Computed values

compound & space group & case & functional & remark & result \\
\hline
In$_2$GaLaO$_6$ & No. 146 & - & PBE & - & V/N 13 Å^3/atom \\
ZrHfLaLiO$_6$ & No. 82 & - & LDA & doubtful: it includes the strain energy of another functional's geometry & heat of formation -3.5 eV/atom \\
orthorhombic barium titanate & - & -2.4% (100) biaxial strain & PBE & - & E(ε) − E(0) 6.996 meV atom⁻¹; ⟨σ$_∥$⟩ (tension positive) -3.683 GPa \\
Ti$_2$PbSrO$_6$ & No. 123 & - & optB88-vdW & doubtful & hole effective mass m$_h$* harmonically averaged over directions 1.458 m_e \\
MoP (molybdenum phosphide) & No. 63 & - & r²SCAN & - & average DOS within approximately ±0.2 eV of the Fermi level 0.568 states/eV per atom; average electron speed at the Fermi level 5.335 10⁵ m/s \\
CaMgHfGe2 & Cmmm & - & r²SCAN & - & average DOS within approximately ±0.2 eV of the Fermi level 0.223 states/eV per atom \\
Ti3V2N5 & Immm & - & GFN1-xTB (tight binding) & - & V/N 8 Å^3/atom \\
GaIn$_2$Sb$_3$ & No. 44 & - & PET-MAD-S 1.6 (machine-learned potential) & - & frequency of the lowest Γ-point optical mode (negative values denote imaginary frequencies) 47.84 cm^-1 \\